DFT results

PBEsol predicts that the band of the Si-H stretch of SiH bonded to three Si (2 modes per cell) at the reacting site before the step BH3(g) + H* → BH2* + H2(g) (at a surface Si atom) on H-terminated Si(001)-(2×1) (2.4 nm² cell) has an intensity-weighted centroid of the harmonic frequencies of 2095 1/cm.